Computed values

formula	space group	case	functional	result
NiCoGeSi	Pmc2₁	-	GGA-PBE	heat of formation -0.38 eV/atom
TaHfSe₂Te₂	Pm	-	PBE+D3(BJ)	V/N 24.4 Å^3/atom
SnGe₃Se₃Te	Pm	P atom occupying a Se lattice site (next to 3 Ge), 16.7% P	rev-vdW-DF2	unit-cell parameter a 4.646 Å; cell length b 3.905 Å; c-axis length 11.04 Å; average nearest-neighbor distance at the 3-coordinate dopant site 2.458 Å; change in average atomic volume -2.744 %
Ge₂SnN₄	P2₁/m	-	r²SCAN	calculated band-gap energy 1.34 eV
gallium(III) phosphide	-	neutral antisite Ga on the P sublattice, 32-atom cell, Ga-rich	SevenNet-l3i5+D3(BJ) (machine-learned potential)	E_f 0.65 eV
Al₃Ga₂As₃Sb₂	P1	neutral antisite Al on the Sb sublattice (next to 4 Ga), 30-atom cell	GGA-PBEsol	calculated energy gap between occupied and unoccupied states 0.000 eV
SnHgCaSr	I4̄m2	-	GGA-PBE	highest phonon frequency at q = 0 for the cell used in the calculation 158.8 cm-1; excess enthalpy over a mechanical mixture of Fm3̄m Sr₂HgSn and Fm3̄m Ca₂HgSn 8.762 meV/atom
Cd₃Nb₂Sb₂P₂	Cmm2	-	GGA-PBEsol	V/N 24.3 Å^3/atom
ordered ZnS₀.₅Te₀.₅	P4̄m2	-	PBE+D4	V/N 23.8 Å^3/atom
Li₁₂Hg₃Ag	Pm3̄m	-	GGA-PBE	DOS near EF (about ±0.4 eV) 0.427 states/eV per atom
ZnNiTe2	P-3m1	(10-10) surface, 3.7 Å film	r²SCAN	work function φ 4.59 eV
TiCr2Si6	C222	(001) surface, 19.0 Å film	MACE-MPA-0 (machine-learned potential)	surface formation energy 1.92 J/m²
(112̄0)-oriented NiTeSe surface	P3m1	9.3 Å film	WC	work function φ 4.81 eV
Bi₃SbSe₂Te₄	Cm	-	GGA-PBEsol	unit-cell parameter a 19.94 Å; cell length b 4.269 Å; c-axis length 7.396 Å; density ρ 7.538 g/cm3; ⟨dNN⟩ 2.979 Å; β (conventional cell) 97.45 °
α-calcium fluoride	-	S atom occupying a F lattice site, 1 in 32	r²SCAN	unit-cell parameter a 5.501 Å; average nearest-neighbor distance at the 4-coordinate dopant site 2.640 Å; change in average atomic volume 3.445 %
(112̄0)-oriented Hg₃SSeTe surface	P3m1	6.7 Å film	GGA-PBE	⟨dNN⟩ 2.632 Å; slab thickness between the outermost nuclei 5.161 Å; minimum distance between any two atoms 2.514 Å